Simulation summary

Within PBEsol, the band of the Si-O stretch of OH bonded to Si (mixed with the bend of OH bonded to Si; motion of the slab's own bonds; the higher in wavenumber of 2 such; one mode per cell) at the reacting site after the step O-HfCl2(OH)* + H2O → O-HfCl(OH)2* + HCl (earlier: HfCl4 binds at O-H and loses Cl as HCl, then H2O replaces the grafted group's Cl with OH, releasing HCl) on (101)-oriented alpha-cristobalite SiO2 with 4.9 Q3 Si-OH surface sites per nm² (in-plane cell area of 1.6 nm²) (remark: the product may have lower forms) is found to have an avg. bond length (stretching bonds) of 1.620 Å.